Calculated properties

With LC-ωPBE-D3(BJ)/SMD//B3LYP-D4, we obtain for H₃O⁺-assisted Si–O bond scission by HF in the gallium silicate cluster Si(OH)₃-OGa(OH)₂(H₂O) in water (3 further explicit waters, etchant at 1 mol/L, its parts already together, an alternative to the lowest path found, associative path) (remark: this method missed its lab check; the metal has fewer neighbors than in many solids, so may react far more easily than its film; the metal may hold too few waters; forms with a further bridge, which can be much lower, were left out) a maximum Gibbs energy rise from the reactants or any minimum to a later transition state at 25 °C of 62.9 kJ mol⁻¹.

With PBEsol (partly with r2SCAN force constants) + T-matrix, we obtain for Gd on Si's site in 3C-SiC (space group F-43m) (charge -1) (remark: not checked against measurements; the defect's scattering is probably a little low; a charged defect's resonance can depend on the cell's size; from a small supercell, whose images affect the defect strongly) a lowest resonant phonon-scattering frequency, sharp or broad, from the scattering phase shifts of 3.2 THz.

With a collision-limit estimate on CCSD(T)//PBE0-D3(BJ), we obtain for the gas-phase reaction [Ca(OMe)2]2 → 2 Ca(OMe)2 (remark: not checked against measurements) an upper-limit estimate of log10(k_∞ / s⁻¹) at T = 200 °C of -8.4, an upper-limit estimate of log10(k_∞ / s⁻¹) at T = 300 °C of -3.7 and an upper-limit estimate of log10(k_∞ / s⁻¹) at T = 400 °C of -0.3.

Calculations on the Re_W-N_Se complex in 2H-tungsten(IV) selenide (2H polytype, at the measured lattice, charge 0, Cs symmetry, local vibrational mode: the 2nd highest of 4) with r2SCAN yield a wave number within the harmonic approximation of 571 1/cm and a localised-mode wavenumber in the harmonic approximation for ¹⁵N rather than ¹⁴N on the defect's N site of 552 1/cm.

Calculations on the reaction CCHCHC(O)CCHCHC* → CCHCHCCO* + CHCHC* on Pt(111) with RPBE//rev-vdW-DF2 (remark: not checked against measurements) yield a reaction energy for separately adsorbed reactants and products of -0.35 eV.

Calculations on the exit-channel complex of the gas-phase MoO₂Br₂ + GeH₄ → MoH(O)₂Br + GeH₃Br ligand exchange (singlet) with PBE0-D3(BJ)//ωB97X-D3(BJ) (remark: not checked against measurements) yield an enthalpy relative to the separated reactants at 298 K of 44.1 kJ mol⁻¹.

Calculations on the reaction Ir(MeCp)(cod)* → Ir(cod)* + (MeCp)* on Ir(111) precovered with 7.4 O per nm² (1.61 nm² cell, cod: 1,5-cyclooctadiene) with rev-vdW-DF2 (remark: DFT didn't follow the whole path) yield a d_TS(Ir-C), breaking bond of 2.17 Å, a magnitude of the imaginary vibrational wavenumber at the saddle point, slab kept rigid of 45 1/cm, a net Bader charge on the adsorbate in the activated complex of 0.70 e and a zero-point energy correction to the forward activation energy of -0.04 eV.

With PBEsol ΔSCF on r2SCAN+rVV10 geometries, we obtain for an N atom (bonded to 3 H, and to Zn of the surface; donating 2 H bonds to O) of intact adsorbed NH3 on hydroxylated w-ZnO(0001) with a bridging OH coverage of 5.6 nm⁻² (coverage 0.92 per nm²) (remark: not checked against measurements; the slab has an unscreened polarization field; a bond of the surface opens) a XPS chemical shift of N 1s vs. N bonded to 3 H in NH₃(g) of -2.85 eV.

Calculations on Hf(MeCp)2(NH3) adsorbed on Hf/N-terminated HfN(100) with r2SCAN+rVV10//rev-vdW-DF2 (remark: the same calculation in rev-vdW-DF2 missed its lab check; some starts fell apart, so it may be short-lived) yield an E_f (vs. Hf(s), CH₄(g), NH₃(g), H₂(g)) of 10.97 eV.

Calculations on the Vac_Se-Vac_Se complex in zinc(II) selenide (ZnSe) (in its lowest form at each charge) with HSE06 (remark: not checked against measurements) yield a (0/+2) thermodynamic transition level above the valence band edge of 1.55 eV.

Calculations on Zr_Ru substitutional defect in amorphous Ru₅₀Zr₅₀ (mean over sites) with r2SCAN (remark: not checked against measurements; a learned potential made the glass; only 2 sites gave a value; sites were chosen for an easy hop of the host's atom) yield a binding energy of the solute–V_Ru pair at neighbouring sites (positive = bound) of -0.31 eV.

With optB86b-vdW on r2SCAN geometries, we obtain for Li on Ta's site in TaN (space group P-6m2) (remark: not checked against measurements; a structure wasn't relaxed in its final electronic state) a solution energy of Li relative to bulk Li and bulk Ta of 2.25 eV.

With r2SCAN+rVV10, we obtain for the reaction Si-H + CH3OH → Si-OCH3 + H2 of one molecule with one Si-H bond in hydrogenated amorphous Si network (H₁₂Si₁₀₈) in which 10% of the atoms are H (at one 1.49 Å bond picked for a low product, with the attacked Si bonded to 1 H and 3 Si, and the leaving H to 1 Si) (remark: this method missed its lab check on reaction energies; a learned potential made the glass; some cells of the glass have a lower form) a reaction Gibbs energy including by-product desorption to the gas phase at 25 °C and 1 bar of each gas of -0.77 eV, a reaction Gibbs energy including by-product desorption to the gas phase at 400 °C and 1 bar of each gas of -0.60 eV and a reaction Gibbs energy including by-product desorption to the gas phase at 900 °C and 1 bar of each gas of -0.42 eV.

With rev-vdW-DF2, we obtain for the band of the rock of CH2 bonded to C and Mo (mixed with the rock of CH3 bonded to C; one mode per cell) at the reacting site after the step O-MoCl4* + BEt3 → O-MoEtCl3* + BEt2Cl (earlier: MoCl5 binds at O-H and loses Cl as HCl) on α-cristobalite SiO2(101) with 4.9 single silanols per nm² (1.6 nm² cell) (remark: not checked against measurements; the product may have lower forms) an IR intensity per cell with the field normal to the surface of 0.0 km/mol.

Calculations on CCCC(CF₂)O* on Al/Cu-terminated η2-CuAl(001), Miller indices in the b < c < a setting with rev-vdW-DF2 yield a minimum adsorbate–surface C–Al distance of 1.93 Å, a minimum adsorbate–surface C–Cu distance of 2.18 Å, a minimum adsorbate–surface O–Al distance of 1.80 Å, a max. C-C bond length (adsorbate) of 1.49 Å, a d(C–O) in the adsorbate of 1.32 Å and a d(C–F) in the adsorbate of 1.38 Å.

With RPBE//r2SCAN+rVV10, we obtain for the reaction OH* + MeSO3H → O3SMe* + H2O (surface group's replacement) on hydroxylated anatase TiO2(001), with 4.7 terminal OH per nm² (1.28 nm² cell) (remark: not checked against measurements) a binding energy before reaction (negative if bound) of -0.38 eV, a reaction energy ΔE, separated reactants → separated products of 0.26 eV, a pre-desorption reaction energy, from separated reactants to adsorbed products of 0.18 eV and an energy required to desorb the gaseous product of 0.08 eV.

Calculations on As-for-Se substitution in a freestanding 1T-phase HfSe₂ monolayer with dielectric-dependent range-separated hybrid r2SCAN (remark: depends on the cell's size; one charge is never the lowest in HSE06 (negative U); such values missed their lab check) yield a (0/+1) thermodynamic transition level above the valence band edge of 0.51 eV, a (0/+1) thermodynamic transition level below the conduction band edge of 1.54 eV and a (+1/0) charge transition level relative to the vacuum level of -5.98 eV.

With r2SCAN-D4/SMD//B3LYP-D4, we obtain for Si–N bond cleavage by aqueous OH⁻ in the silicon nitride cluster model Si(OH)₃-NHSiH₃ (6 further explicit waters, etchant at 1 mol/L, associative path) (remark: this method missed its lab check; in ωB97M-V/SMD it lies below a neighboring minimum, so is no barrier from that side) a relative Gibbs energy of TS3 (Si-N scission, 25 °C, separated reactants = 0) of 11.9 kJ mol⁻¹.

With r2SCAN, we obtain for an In atom (bonded to 5 O; 3.79 Å from the defect) at interstitial H (charge -1; as a hydroxyl; nearest metals Zn at 2.5 Å, In at 2.5 Å, Zn at 2.5 Å, In at 2.9 Å and Zn at 3.1 Å) in a-InZnO (In:Zn = 2:1) (remark: such values missed their lab check, which had only other elements; a learned potential made the glass; it may ionize in a larger cell; metals trap two of the electrons, and in HSE06 such forms are almost never as stable as charge +1) a ¹¹⁵In NMR quadrupolar coupling parameter C_Q of 298 MHz and a quadrupolar asymmetry parameter η_Q of 0.51.

Calculations on the La_Hf-F_O complex in ordered Hf₀.₅Zr₀.₅O₂ (space group Pc, No. 7) (polar orthorhombic phase, Hf and Zr in alternate (001) planes, charge -2, on the O site with 2 Zr at 2.04 to 2.16 Å and 1 Hf at 2.13 Å, atom: F with 2 Zr at 2.17 Å, 1 La at 2.47 Å and 5 O at 2.57 to 2.77 Å, part of the defect) with PBEsol ΔSCF on r2SCAN geometries (remark: such values missed their lab check, which had only other elements) yield a F 1s XPS chemical shift vs. F on the O site (q = +1) of -0.64 eV.

With rev-vdW-DF2 on r2SCAN+rVV10 geometries, we obtain for one triplet O2 molecule in amorphous ZrSiO4 (remark: not checked against measurements; a learned potential made the glass; the search can miss sites where the gas takes an electron or reacts) an insertion energy at the most favorable site (from the gas phase, negative when bound, median across 5 cells) of 0.18 eV.

With RPBE//r2SCAN+rVV10, we obtain for the ligand transfer F* + HBr → Br* + HF, which hands Br to a top Hf atom (originally bonded to 5 F and 3 O) on fluorinated (1̄11) surface of monoclinic HfO₂ with 18.3 F atoms per nm² (1.31 nm² cell) (remark: not checked against measurements; a surface atom is also pulled from its site; other bonds change too; the product has a lower form; the starting site has a lower form; the surface is metastable, as it has a lower form) an overall reaction energy, separated reactants to separated products of -0.38 eV and an E_des(product) of 0.19 eV.

Calculations on an O vacancy near the interface of amorphous La2O3 on amorphous SiO2 (1.2 Å into the amorphous SiO2 from interface 1, total charge 0, reaction: Si-Si + H2 → Si-H + H-Si) with HISS (remark: one path at one site in one model; may include a change elsewhere in the stack; not checked against measurements) yield an IS energy referenced to the separated reactants, neutral site and gas-phase H₂ of 0.09 eV, a transition-state energy relative to the isolated neutral site and gas-phase H₂ of 2.40 eV and a relative energy of the final state (zero: separated neutral site and H₂ gas molecule) of -0.56 eV.

With TASK on r2SCAN geometries, we obtain for Si₃Ge (P-4m2) with a substitutional C concentration of 3.8×10²⁰/cm³ (1.04% of Si lattice sites) (ordered alloy, periodic array of neutral dopants, site beside 4 Si, at the undoped r2SCAN lattice, site symmetry -42m, no spin-orbit coupling) (remark: not checked against measurements; another form is close in energy, and other methods may prefer it) an rms electron–impurity matrix element times supercell volume at momentum transfer 0.57 Å⁻¹, 0.21 eV from the band edge of 85 eV Å³.